DFT results

Zr2Ni9Ga (space group P4/mmm)
functional: r2SCAN meta-GGA
quadrupole coupling size (Ga): 2.07 MHz
highest NQR line (Ga): 1.04 MHz

B2 LuHg
functional: r2SCAN meta-GGA
permittivity at 633 nm (ε1): 1.3
permittivity at 633 nm (ε2): 18

ZnGaON (space group #26)
functional: r2SCAN meta-GGA
mean Bader charge (Zn): 1.17 e
mean Bader charge (Ga): 1.76 e
mean Bader charge (O): -1.33 e
mean Bader charge (N): -1.60 e

KCoScCl6 (space group #5)
functional: r²SCAN+U+rVV10
Curie Weiss temperature: -1.3 K

Cs2LiNp3O12 (space group R-3m)
functional: r2SCAN meta-GGA
electron mass (in the ab plane): 28 m_e

RbCuScSe3 (space group P21/m)
functional: r²SCAN+rVV10
formation energy: -1.3 eV/atom

C18H26 (space group #2)
functional: HSE06 hybrid DFT
theoretical least direct gap: 3.87 eV
theoretical band gap with spin-orbit coupling: 3.75 eV

Bi2CuVO7 (space group #2)
functional: r²SCAN shifted to the HSE06 gap
refractive index at 589 nm (at 8° from b): 1.97
refractive index at 589 nm (at 38° from c): 2.21
refractive index at 589 nm (at 23° from a): 2.50